Simulation summary

dissociative electron attachment to gas-phase WCl₅(SH) forming SH⁻ and WCl₅ by PBE0-D3(BJ)//ωB97X-D3(BJ) (remark: not checked against measurements) => 0 K thermochemical threshold energy -0.75 eV
H-covered (0001) face of 4H-SiC, reaction AlCH3(g) + H* → AlH(CH3)* (insertion in a surface bond) at a surface Si atom, 0.98 nm² surface cell by rev-vdW-DF2//r2SCAN+rVV10 (remark: not checked against measurements) => E_ads before reaction (negative = bound) -0.23 eV, E(product) − E(separated reactants) -1.21 eV
β-Si3N4(0001) with 6.0 NH2 and 6.0 NH per nm², reaction N-H* + WF6 → N-WF5* + HF (first ligand exchange), 1.50 nm² cell by r2SCAN+rVV10 (remark: this method missed its lab check on barriers; other bonds change too) => ΔE‡ (from the adsorbed state) 1.03 eV, apparent activation energy (TS relative to the separated reactants) -0.05 eV, ΔE‡_rev (adsorbed products) 0.65 eV, energetic span δE, max(E_j − E_i) with state j after state i, desorption included 1.03 eV
Pt cluster of 4 atoms on the hydroxylated α-Al₂O₃(0001) surface, with 15.3 bridging OH per nm², lowest total energy among the structures sampled, no cluster-surface reaction by rev-vdW-DF2 (remark: the same calculation in r2SCAN+rVV10 missed its lab check) => energy per atom to break the cluster up completely into isolated adatoms on the surface 1.45 eV, per-atom energy with the bulk metal as zero 2.42 eV, binding energy relative to separate adsorbed clusters of 2 and 2 atoms (positive if bound) 2.52 eV
Dy-doped anatase TiO₂ with 1 Dy on the Ti sublattice and 1 H at interstitial sites per 8 f.u., most stable configuration found, fully relaxed cell, P1 symmetry by DFT (PBEsol) (remark: not checked against measurements) => lowest optical phonon frequency at q = 0 (25-atom cell, no non-analytic correction) 54 cm-1, frequency of the highest zone-center optical mode (25 atoms per cell, no LO/TO splitting) 3382 cm-1
tantalum (Ta) [Im3̄m, No. 229], substitutional ruthenium dopant (Ru(Ta)) by r2SCAN + defect scattering theory => residual resistivity increase per at.% of defects, dilute limit 1.86 μΩ cm per at.%
Σ27 (115)[1-10] symmetric tilt grain boundary in fcc Ir by RPBE (remark: not checked against measurements) => work of separation (W_sep) 3.81 J/m^2
peroxide defect (q = +2) formed by hole self-trapping in amorphous In-Zn oxide with In:Zn = 1:3, on atoms within a few Å of an O site at the top of the valence band, originally bonded to Zn at 1.96 Å, Zn at 2.03 Å, In at 2.17 Å, In at 2.18 Å, Fermi level at the conduction band minimum, against the perfect film by HSE06 (relaxed in HSE06) (remark: a learned potential made the glass; not checked against measurements, and a related check on crystals missed; one site in one model) => formation energy at charge +2 2.51 eV